DFT results

compound  space group  system  theory  formation energy from the elements [eV per atom]
KHg2AlTe4  C2221  -  r2SCAN meta-GGA  -0.5
InPb2Bi  P-6m2  -  r2SCAN+rVV10  0.1
La2InO  P4/nmm  -  r2SCAN meta-GGA  -1.8
LiInGaAsS2  Imm2  -  r2SCAN meta-GGA  -0.9
SrIr2Ge2  I4/mmm  -  r2SCAN+rVV10  -0.7
RhIn3  P6_3/mmc  -  DFT (PBEsol)  -0.2
Hf4RhN2  I4/mmm  -  DFT (PBEsol)  -1.3
SiP4SeCl2  P-1  -  r2SCAN+rVV10  -0.5
CaFeSn(PO4)3  R3c  -  r2SCAN+U  -2.5
Tl3MoF6  I4/m  -  r2SCAN meta-GGA  -2.2
ZnP2N4  I-4  -  r2SCAN meta-GGA  -0.6
NH4In8(PH4)I10  P-4  -  r2SCAN+rVV10  -0.4
SrAg3SF  I4/mmm  no spin  r2SCAN meta-GGA  -1.5
K2SrAs6  Pa-3  -  HSE06 hybrid DFT  -0.4
Zr2B2N  R-3m  -  r2SCAN meta-GGA  -1.4
VTe4  P4/mcc  -  r2SCAN+rVV10  -0.2
Rb4FeCrO8  Pmn2_1  -  r2SCAN+U  -1.7
MgOsSe4  Pna2_1  -  r2SCAN meta-GGA  -0.5
Zr4CN3  I4/mmm  -  DFT (PBEsol)  -1.7
Cs8NaYZr3As8  P222  -  r2SCAN meta-GGA  -0.9
Li2Ru12Rh3Pd3  P-6m2  -  r2SCAN meta-GGA  -0.1
Zr3Co  Pnma  -  r2SCAN meta-GGA  -0.1
CSe2 (carbon diselenide)  Cmce  -  HSE06+D3  0.8
KAcTe2  P6_3/mmc  -  r2SCAN+rVV10  -1.7